Calculated properties

a-InGaZnO4 obtained at a quenching rate of 270 K ps⁻¹, 16 O atoms (those within 4 Å of the defect) at an O vacancy holding one H (charge +1; as H on metal; the missing O was bonded to 2 In, 1 Ga and 1 Zn; nearest metals In at 2.0 Å, Zn at 2.2 Å, In at 2.8 Å, Ga at 3.3 Å and Ga at 3.5 Å) / r2SCAN (remark: not checked against measurements; a learned potential made the glass; includes a lasting rearrangement of the glass; without the cell's charged background, about 0.2 eV higher per unit of positive charge) / mean O 1s ΔBE (initial state, same atoms, defective minus defect-free): -0.05 eV